Computed values

[LDA] anti-CdI2-type Ti2O, -3% strain applied along the [1-100] axis: calculated bandgap energy = 0.0 eV
[PBEsol] AlCu5Mn in P4/mmm, #123 (remark: not the ground state): D(E) averaged from about 0.4 eV below to about 0.4 eV above EF = 0.512 states/eV per atom, polycrystalline shear modulus in the Voigt-Reuss-Hill approximation = 32.92 GPa, isotropic Young's modulus in the Voigt–Reuss–Hill (VRH) scheme = 90.74 GPa, ω_max(Γ) of the simulation cell = 328.7 cm⁻¹, largest local magnetic moment (spin contribution) = 3.589 Bohr magnetons, Poisson's ratio from the Hill-averaged bulk and shear moduli = 0.378